Simulation summary

Within vdW-DF2, the (11-20) surface of Al3As2Sb [P3m1] (4.1 Å film) is found to have an E_vac − E_CBM of 3.54 eV.